GaB5P6 (space group P1), Hg substituting for B (site 3 of 5), 1 in 10 | LDA (remark: doubtful: it includes the strain energy of another functional's geometry) | substitutional energy 3.16 eV
InIrY4 (space group F-43m), Co-on-Ir substitution (Co_Ir), 1 out of 4 | HSE06 | substitutional energy 2.61 eV
AgCsS3Te (space group P2_1/c), Sb-on-S substitution (Sb_S) (site 3 of 3), 1 out of 12 | PBEsol+D3(BJ) (remark: doubtful: it includes the strain energy of another functional's geometry) | substitutional energy 2.24 eV
La8Rh5Co (space group I-4), Ag substituting for Rh (site 1 of 2), 1 in 10 | PET-OMat-S (machine-learned potential) | substitutional energy 1.10 eV
GaHS (space group P1), P-on-S substitution (P_S) (site 1 of 2), 1 out of 8 | r²SCAN+D3(BJ) | substitutional energy 2.20 eV
Cl3N3Ti (space group P-1), Te-on-Cl substitution (Te_Cl) (site 2 of 3), 1 out of 12 | PET-OMat-S+D3(BJ) (machine-learned potential) | substitutional energy 3.28 eV
AgNa2P (space group Cmcm), K-on-Na substitution (K_Na), 1 out of 16 | r²SCAN+D3(BJ) | substitutional energy 0.24 eV
Co2Y6Zn (space group Immm), Fe-on-Co substitution (Fe_Co) (9-fold site), 1 out of 8 | r2SCAN (remark: doubtful: the cells may be in different spin or electronic states, so their differences needn't come from the stated change) | substitutional energy -0.03 eV